Simulation summary

r2SCAN+U ΔSCF, scaled to measurement run on Br6Cs2NaY (I4/m, no. 87) finished: energy of Ce³⁺'s lowest 4f-5d absorption = 3.47 eV, energy of Ce³⁺'s 5d-4f emission = 3.37 eV
r2SCAN+U ΔSCF, scaled to measurement run on BaGd4O13Si3 (P63, no. 173), site: Gd1 finished: energy of Ce³⁺'s lowest 4f-5d absorption = 3.84 eV, energy of Ce³⁺'s 5d-4f emission = 3.49 eV
r2SCAN+U ΔSCF, scaled to measurement run on AlLa2LuO10Si2 (P-1, no. 2) finished: energy of Ce³⁺'s lowest 4f-5d absorption = 3.74 eV